Calculations on an interstitial H atom (H_i) in cubic MgHo2Te4 (No. 227) with r2SCAN+rVV10, against HSE06's band edges yield a defect formation energy of interstitial hydrogen in the +1 charge state for EF at the top of the valence band of 1.01 eV.
With r2SCAN+rVV10, against HSE06's band edges, we obtain for interstitial H in MgIn2SnAs4 (I-42m) a defect formation energy of interstitial hydrogen in the +1 charge state for EF at the top of the valence band of 0.93 eV.
With r2SCAN, against HSE06's band edges, we obtain for interstitial H in Rb2PtAs2 (Cmcm) a defect formation energy of interstitial hydrogen in the +1 charge state for EF at the top of the valence band of 0.45 eV.
With r2SCAN, against HSE06's band edges, we obtain for an interstitial H atom (H_i) in orthorhombic Ag2GeO3 (No. 19) a defect formation energy of interstitial hydrogen in the +1 charge state for EF at the top of the valence band of -0.67 eV.
With r2SCAN, against HSE06's band edges, we obtain for an interstitial H atom (H_i) in tetragonal PtS (No. 84) a defect formation energy of interstitial hydrogen in the +1 charge state for EF at the top of the valence band of -0.12 eV.
Calculations on an interstitial H atom (H_i) in Th3P4-type Zr3N4 with r2SCAN, against HSE06's band edges yield a defect formation energy of interstitial hydrogen in the +1 charge state for EF at the top of the valence band of 0.61 eV.
Calculations on an interstitial H atom (H_i) in tetragonal HgCuAgGeTe4 (No. 82) with r2SCAN, against HSE06's band edges yield a defect formation energy of interstitial hydrogen in the +1 charge state for EF at the top of the valence band of 1.30 eV.